First-principles data

Formula  Space group  Case  Functional  Remark  Result  measured
Rb2PdF2Cl2  #25  neutral V(Cl), supercell size: 28 atoms  DD-r²SCANH  doubtful  computed largest gap near EF 5.128 eV  -
cotunnite HfO2  Pnma  Gd substituting for Hf, 1 in 8  HSE06 hybrid DFT  -  computed largest gap near EF 4.658 eV; computed ε(lowest unoccupied) − ε(highest occupied) 0.000 eV  undoped HfO2 (phase not stated): band gap 5.8 eV